First-principles data

Cu7Tl [Fm-3m]
functional: HSE06
ΔE_f: 0.1 eV per atom

ScInSe2 [R-3m]
functional: r2SCAN
ΔE_f: -1.4 eV per atom

tetragonal PtNi₂Ti [P4/mmm, no. 123]
functional: RPA@r2SCAN
ΔE_f: -0.7 eV per atom

monoclinic Y₄AsC₂Se [P2/m, no. 10]
functional: r2SCAN
ΔE_f: -1.2 eV per atom

cubic Ga₂Ti₆C [Fm3̄m, no. 225]
functional: BEEF-vdW
remark: doubtful: it includes the strain energy of another functional's geometry
ΔE_f: -0.4 eV per atom

Li3MoO3H3 [R3]
functional: RPA@r2SCAN
remark: doubtful: it includes the strain energy of another functional's geometry
ΔE_f: -1.2 eV per atom

NbPb2 [Fddd]
functional: SevenNet-l3i5 (machine-learned potential)
ΔE_f: 0.2 eV per atom

Ag5Au2 [I4/mmm]
functional: r2SCAN+SOC
ΔE_f: 0.0 eV per atom

cubic AgPdZrMg [F4̄3m, no. 216]
functional: r2SCAN
ΔE_f: -0.4 eV per atom

NbIr2Co [Cmcm]
functional: PET-OMat-S (machine-learned potential)
ΔE_f: -0.5 eV per atom

tetragonal Al₂CS [P4̄m2, no. 115]
functional: AM05
remark: doubtful: it includes the strain energy of another functional's geometry
ΔE_f: -0.5 eV per atom

trigonal Zn₂In₂O₅ [P3̄m1, no. 164]
functional: TM
remark: doubtful: it includes the strain energy of another functional's geometry
ΔE_f: -1.4 eV per atom

rhombohedral SbGaF₆ [R3̄, no. 148]
functional: r2SCAN
ΔE_f: -2.6 eV per atom

monoclinic Pb₇STe₆ [C2/m, no. 12]
functional: r2SCAN
ΔE_f: -0.5 eV per atom

tetragonal Ga₆ScY [P4/mmm, no. 123]
functional: r2SCAN
ΔE_f: -0.5 eV per atom

NaLaZr2O6 [C2/c]
functional: PBEsol
ΔE_f: -3.1 eV per atom

hexagonal GaPdHf [P6̄2m, no. 189]
functional: AM05
ΔE_f: -0.8 eV per atom

MoSn2 [P6222]
functional: r2SCAN
ΔE_f: 0.1 eV per atom

orthorhombic TiBrI₂ [Ama2, no. 40]
functional: rVV10
remark: doubtful
ΔE_f: -1.3 eV per atom

PtNi2Al4 [R-3m]
functional: r2SCAN
ΔE_f: -0.5 eV per atom

tetragonal PdFeP [P4/nmm, no. 129]
functional: HSE06
remark: doubtful: it includes the strain energy of another functional's geometry
ΔE_f: -0.3 eV per atom

trigonal ordered ZrSe₀.₅S₀.₅ [P3̄m1, no. 164]
functional: HSE06
remark: doubtful: it includes the strain energy of another functional's geometry
ΔE_f: -1.6 eV per atom

monoclinic C₁₂Cl₈N₄O₂ [C2/m, no. 12]
functional: HSE06+D3(BJ)
ΔE_f: 0.0 eV per atom

tetragonal GeBi₂Se₄ [I4̄m2, no. 119]
functional: PBEsol
ΔE_f: -0.2 eV per atom